First-principles data

CaMg6Sb6Sr2 (space group P-31m) / sX-LDA (remark: doubtful: it includes the strain energy of another functional's geometry) / energy of mixing from CaMg2Sb2 and SrMg2Sb2 in the P-3m1 structure 2.731 meV/atom